According to r2SCAN, a Si dangling bond (backed by three Si, a model of the Pb1 centre) near the interface of SiO2 on Si(001) (model 3) (1.0 Å into the Si from interface 1, total charge 0, reaction: Si• + H2 → Si-H + H) (remark: one path at one site in one model; the same calculation in HSE06 missed its lab check) has an energy of the initial state relative to the neutral dangling bond alone and H2 in the gas of 0.12 eV, an energy of the transition state relative to the neutral dangling bond alone and H2 in the gas of 1.34 eV, an energy of the final state relative to the neutral dangling bond alone and H2 in the gas of 1.27 eV and a reaction energy from separated reactants to separated products of 1.35 eV. According to r2SCAN+rVV10, a Si dangling bond back-bonded to three C atoms near the SiO₂/4H-SiC(112̄0) interface (0.8 Å into the 4H-SiC from interface 2, total charge 0, reaction: Si• + H2 → Si-H + H) (remark: one path at one site in one model; the H2 is bound to the site; the same calculation in HSE06 missed its lab check) has an energy of the initial state relative to the neutral dangling bond alone and H2 in the gas of 1.02 eV, an energy of the transition state relative to the neutral dangling bond alone and H2 in the gas of 1.11 eV, an energy of the final state relative to the neutral dangling bond alone and H2 in the gas of 1.06 eV and a reaction energy from separated reactants to separated products of 0.94 eV.